{"compound": "zinc-blende SiGe", "space_group": "F-43m", "system": "vacancy of Ge next to a vacancy of Si, an ordered alloy, charge -2, spin 1, about Cs symmetry, nucleus: Si with 4 Ge at 2.40 to 2.42 Å, 2.42 Å from the atom with the most spin, mean of 2 alike", "method": "r2SCAN on HSE06 geometries", "net spin on the atom (in its Voronoi cell) [electrons]": 0.045}
{"compound": "reduced-density amorphous InGaZnO4 (ρ = 5.53 g cm⁻³)", "system": "Zn atom (bonded to 5 O at 1.95 to 2.20 Å), undefected host, quenched structure no. 5", "method": "r2SCAN meta-GGA", "remark": "such values missed their lab check; a learned potential made the glass", "quadrupole coupling C_Q of ⁶⁷Zn [MHz]": -22.6, "field-gradient asymmetry η": 0.13}
{"compound": "gas-phase dissociation PPhCl2 → PPhCl + Cl", "method": "ωB97M-V//ωB97X-D3(BJ)", "remark": "not checked against measurements", "bond dissociation energy at 0 K [eV]": 3.34}
{"compound": "H2SO4 attack on a Si(OH)2F-OSi(OH)3 cluster representing SiO2 with Si–O bond rupture in aqueous medium", "system": "reactants plus 3 explicit H2O, preformed etchant complex conc. 1 M, associative mechanism", "method": "PBE0-D3(BJ)/SMD//B3LYP-D4", "remark": "this method missed its lab check", "Gibbs energy of the reactant complex relative to the separated reactants (25 °C) [kJ/mol]": -0.6, "Gibbs energy of the first intermediate relative to the separated reactants (adduct, 25 °C) [kJ/mol]": 45.2, "Gibbs energy of the second transition state relative to the separated reactants (H transfer, 25 °C) [kJ/mol]": 69.3, "Gibbs energy of the second intermediate relative to the separated reactants (adduct, 25 °C) [kJ/mol]": 69.6, "Gibbs energy of the third transition state relative to the separated reactants (Si-O breaks, 25 °C) [kJ/mol]": 70.9, "Gibbs energy of the product complex relative to the separated reactants (25 °C) [kJ/mol]": 34.5}
{"compound": "bare ruthenium(0001)", "system": "reaction HfI4 → HfI3* + I*, supercell area 1.01 nm², p_gas = 10 Pa", "method": "transition-state theory on r2SCAN+rVV10", "remark": "this method missed its lab check on sticking probabilities; other bonds change too; the product can fall back, so it assumes a further step that takes 1 s", "log10 of the net rate per site in s⁻¹, ignoring competing reactions (150 °C)": 0.6, "log10 of the net rate per site in s⁻¹, ignoring competing reactions (250 °C)": 0.4, "log10 of the net rate per site in s⁻¹, ignoring competing reactions (350 °C)": 0.3, "log10 of the net rate per site in s⁻¹, ignoring competing reactions (450 °C)": 0.2}
{"compound": "gas-phase dissociative ionization e⁻ + SiCl4(PMe3) → SiCl3(PMe3) + Cl⁺ + 2 e⁻", "method": "B2GP-PLYP-D3(BJ)//ωB97X-D3(BJ)", "remark": "not checked against measurements", "thermochemical threshold energy at 0 K [eV]": 17.02}
{"compound": "β-silicon nitride", "system": "Pd substitutional on Si (PdSi), spin state with total moment 1 μB for defect charge +1 and 2 μB for defect charge 0", "method": "HSE06 hybrid DFT", "remark": "the spin is unsure", "transition level above valence band (+1/0) [eV]": 0.37, "transition level below conduction band (+1/0) [eV]": 5.40}
{"compound": "anatase TiO2", "system": "(001) film at +1% biaxial strain, space group I41/amd, the ideal anatase cell's axes a ≤ b", "method": "DFT-LDA", "remark": "the same calculation in PBEsol on the r2SCAN+rVV10 structure missed its lab check", "optical permittivity along a": 6.92, "optical permittivity along b": 6.92, "optical permittivity along c": 6.35}
{"compound": "Zr–Sb pair (neutral atoms, isolated)", "system": "lowest state identified, atoms colliding head-on, vs. initial relative kinetic energy", "method": "scalar-relativistic MP2", "remark": "not checked against measurements", "distance of closest approach (at 1 eV) [Å]": 2.039, "distance of closest approach (at 30 eV) [Å]": 1.529, "distance of closest approach (at 100 eV) [Å]": 1.225, "distance of closest approach (at 300 eV) [Å]": 0.950, "distance of closest approach (at 1000 eV) [Å]": 0.702, "distance of closest approach (at 3000 eV) [Å]": 0.497}
{"compound": "gas-phase dissociation Si(tBu)Cl3 → Si(tBu)Cl2 + Cl", "method": "PBE0-D3(BJ)//ωB97X-D3(BJ)", "remark": "not checked against measurements", "bond dissociation energy at 0 K [eV]": 4.68}
{"compound": "monolayer MoS2, after adsorbing 11.5 H per nm²", "system": "1.40 nm² cell", "method": "rev-vdW-DF2//r2SCAN+rVV10", "remark": "a rebuilt layer, which a real surface needn't reach", "shift of the vacuum level from the unmodified surface (against the potential deep in the slab) [eV]": -0.39}
{"compound": "gallium arsenide (GaAs)", "system": "interstitial N (N_i), charge 0, spin 1/2, about C2v symmetry, nucleus: As with 4 Ga at 2.47 to 2.56 Å, 3.88 Å from the atom with the most spin, mean of 2 alike", "method": "HSE06 hybrid DFT", "remark": "the isotropic part lacks core polarization; in a test radical the isotropic part was over 25% off the all-electron value", "isotropic ⁷⁵As hyperfine coupling a [MHz]": 33.6, "axial ⁷⁵As hyperfine coupling b (A∥ = a + 2b) [MHz]": 1.47}
{"compound": "Ge–Si bond oxidation in Ge(SiH3)2F-SiH3 (SiGe model cluster) by aqueous HO2⁻", "system": "explicit solvation by 3 extra waters, 1 molar etchant, oxidation in more than one elementary step", "method": "PBE0-D3(BJ)/SMD//B3LYP-D4", "remark": "this method missed its lab check; no saddle was found, so a constrained structure stands in for it", "Gibbs energy of the first transition state relative to the separated reactants (Si-O forms, 25 °C) [kJ/mol]": 26.9}
{"compound": "cation-deficient wurtzite Zn0.67Mg0.33O with 2.08% of cation sites vacant to compensate Y on 4.17% of cation sites", "system": "unstressed single-domain crystal, disorder represented by a single Zn29Mg16Y2O48 quasirandom cell", "method": "r2SCAN+rVV10", "clamped-ion piezoelectric constant e33 [C/m²]": -0.42, "internal-strain part of the piezoelectric constant e33 [C/m²]": 2.11, "clamped-ion elastic constant C33 [GPa]": 274}
{"compound": "bare molybdenum(110)", "system": "reaction MoCl5 → MoCl4* + Cl* at a full inhibitor layer of (dimethylamino)trimethylsilane (bound by SiMe3(NMe2) → SiC5H14N* + ½ H2; 2.0 per nm²), less one molecule per cell,, slab cell with a surface area of 1.54 nm²", "method": "optB88-vdW//r2SCAN+rVV10", "remark": "not checked against measurements", "reaction energy (from the separated reactants to the adsorbed products) [eV]": -6.82}
{"compound": "gas-phase reaction Ge(NH2)2(NMe2)2 → Ge(NH2)(NMe2)2 + NH2", "method": "a collision-limit estimate on PBE0-D3(BJ)", "remark": "not checked against measurements", "log10 of an upper bound on the high-pressure rate constant in s⁻¹ (200 °C)": -18.9, "log10 of an upper bound on the high-pressure rate constant in s⁻¹ (300 °C)": -12.3, "log10 of an upper bound on the high-pressure rate constant in s⁻¹ (400 °C)": -7.6}